GaTl$_2$LiF$_6$ (space group R$\bar{3}$m); HSE06; calculated band gap: 5.98 eV
WNbNO$_7$ (space group Imm2); r2SCAN; calculated band gap: 1.71 eV